Calculated properties

- Bi3O4Cl (space group C2/c): r²SCAN √⟨u²⟩ per Cartesian component for Bi at 0 K 0.033 angstrom, √⟨u²⟩ per Cartesian component for O at 0 K 0.064 angstrom, √⟨u²⟩ per Cartesian component for Cl at 0 K 0.072 angstrom
- tetragonal sodium tetrathiostannate (space group P-421c): r²SCAN √⟨u²⟩ per Cartesian component for Na at 298 K 0.154 angstrom, √⟨u²⟩ per Cartesian component for Sn at 298 K 0.117 angstrom, √⟨u²⟩ per Cartesian component for S at 298 K 0.129 angstrom